DFT results

[PBE] Be3FeW2 (P63/mmc, no. 194): energy of formation = -0.21 eV per atom
[r²SCAN] Co4FeY (P-6m2, no. 187): density = 7.52 g/cm³, energy above competing phases = 45 meV/atom, cohesive energy = 4.73 eV/atom, states at Fermi level = 0.64 per eV per atom
[r²SCAN] Be5CuLi (P-6m2, no. 187): volume = 9.0 Å³ per atom
[PBE] Al3Li8As (I-4m2, no. 119): energy of formation = -0.33 eV per atom
[HSE06] NiCdF5 (P-1, no. 2): narrowing of the HSE06 gap on aligning the spins = 0.79 eV, HSE06 gap with parallel spins = 2.31 eV
[r²SCAN] HgLi2O2 (R-3m, no. 166): density = 6.61 g/cm³, cohesive energy = 3.29 eV/atom
[r²SCAN] beta-lithium alanate: net moment = 0.00 μB per atom
[r²SCAN] La2MgNi3 (P63/mmc): volume = 18.4 Å³ per atom